At the HSE06 level, Cs3Na2UCl9 (P-3m1) shows a sizes of the largest moments within atomic spheres (U) of 1.87 μB.